First-principles data

| Crystal | Symmetry | Case | Method | Remark | Result |
|---|---|---|---|---|---|
| tetragonal InNb8(100) surface | I4/mmm, No. 139 | 14.7 Å thick film | r2SCAN | - | density of states within about 0.2 eV of the Fermi level 1.089 states/eV per atom |
| TeS2 | C2 | sheet, 2 layers | HSE06+D3 | - | calculated band gap 2.6 eV |
| trigonal Co2NiSi4Ti2(11-20) surface | P-3m1, No. 164 | 7.6 Å thick film | r2SCAN | - | surface energy 1.9 J/m² |
| BeZn8Te9 | R3m | far pair | HSE06 | - | lattice constant a 12.89 Å; lattice constant c 21.19 Å; shortest distance between the two Be atoms 7.064 Å |
| Ga3AlP2SbAs | P1 | - | PBEsol | - | energy of mixing from Ga3AlP2Sb2 and Ga3AlP2As2 in the Pm structure 11.25 meV/atom |
| monoclinic Si3W5 | C2/c, No. 15 | Hf_{W} (15-fold site), 1 of 20 replaced | WC | doubtful: it includes the strain energy of another functional's geometry | substitution energy -1.3 eV |
| orthorhombic Br4CsGa | Pnma, No. 62 | V_{Br}[0] (site 1 of 3), periodic cell with 24 atoms | r2SCAN | - | calculated widest gap near the Fermi level 1.437 eV; calculated gap between filled and empty levels 1.133 eV |
| TeSe | P212121 | (010) surface, 9.9 Å film | LDA | doubtful: it includes the strain energy of another functional's geometry | surface energy 0.3 J/m² |
| orthorhombic As3Ga2In2Sb | Pmm2, No. 25 | Ge_{Ga} (next to 4 As), 1 of 8 replaced | GAM | - | calculated gap between filled and empty levels 0.000 eV |
| tetragonal O4PbZr(100) surface | I4_1md, No. 109 | 10.4 Å thick film | PBEsol | - | calculated smallest direct gap 0.536 eV |
| rhombohedral AsBa2GaPd6(10-10) surface | R-3m, No. 166 | 7.6 Å thick film | HISS | doubtful: it includes the strain energy of another functional's geometry | surface energy 0.9 J/m² |
| rhombohedral Al3CoTa2 | R-3m, No. 166 | - | AM05 | - | density of states within about 0.4 eV of the Fermi level 0.758 states/eV per atom |